Computed values

Within HISS, silicon substituting for hafnium (Si_Hf) in monoclinic HfO2 (net magnetization 0 μB (q = 0), 1 μB (q = -1), metastable geometry for q = 0) (remark: such values missed their lab check) is found to have an E_rel (q = 0, from the q = -1 geometry) of 2.26 eV.

A fluorine–vacancy defect pair (F_C–Vac_Si) in 4H-SiC (Si_h–C_k site pair, total magnetization 1 μ_B (q = +2) and 2 μ_B (q = +1)) was studied in HISS (remark: may be a broken-symmetry spin state; such values missed their lab check), where its E_rel (q = +2, from the q = +1 geometry) equals 0.30 eV, its SHR in charge state +2, from the geometry of charge state +1 equals 4.6, its ħω_eff, charge state q = +2, along the +2/+1 configuration coordinate equals 55 meV, its E_rel (q = +1, from the q = +2 geometry) equals 0.30 eV, its SHR in charge state +1, from the geometry of charge state +2 equals 4.5 and its ħω_eff, charge state q = +1, along the +2/+1 configuration coordinate equals 55 meV.

A titanium interstitial (Ti_i) in Si (total spin moment of 2 μB in the +2 charge state and 3 μB in the +1 charge state) was studied in r²SCAN (remark: one charge would lose its carrier to a band; this level is far from its measurements; such values missed their lab check), where its E_rel (q = +2, from the q = +1 geometry) equals 0.05 eV, its SHR in charge state +2, from the geometry of charge state +1 equals 2.0, its ħω_eff, charge state q = +2, along the +2/+1 configuration coordinate equals 26 meV, its E_rel (q = +1, from the q = +2 geometry) equals 0.05 eV, its SHR in charge state +1, from the geometry of charge state +2 equals 2.0 and its ħω_eff, charge state q = +1, along the +2/+1 configuration coordinate equals 27 meV.

Within r²SCAN, C on O's site next to interstitial H in α-quartz SiO2 (P3221) (net spin 0 μB at charge +1 and 1 μB at charge 0) (remark: such values missed their lab check) is found to have an E_rel (q = +1, from the q = 0 geometry) of 0.89 eV, a SHR in charge state +1, from the geometry of charge state 0 of 17, a ħω_eff, charge state q = +1, along the +1/0 configuration coordinate of 39 meV, an E_rel (q = 0, from the q = +1 geometry) of 1.01 eV, a SHR in charge state 0, from the geometry of charge state +1 of 18 and a ħω_eff, charge state q = 0, along the +1/0 configuration coordinate of 44 meV.

Yttrium substituting for silicon (Y_Si) in β-Si3N4 (P6_3/m) (total spin moment of 2 μB in the +1 charge state and 1 μB in the 0 charge state) was studied in DD-r2SCAN (remark: it has rearranged away from the named sites; such values missed their lab check), where its E_rel (q = +1, from the q = 0 geometry) equals 0.81 eV, its SHR in charge state +1, from the geometry of charge state 0 equals 13, its ħω_eff, charge state q = +1, along the +1/0 configuration coordinate equals 51 meV, its E_rel (q = 0, from the q = +1 geometry) equals 1.01 eV, its SHR in charge state 0, from the geometry of charge state +1 equals 15 and its ħω_eff, charge state q = 0, along the +1/0 configuration coordinate equals 58 meV.